We ran ωB97X-D3(BJ) on gaseous NbFCl4⁻ (doublet, anion of: tetrachlorofluoroniobium) and found that its θ_max(Cl–Nb–F) is 123 deg.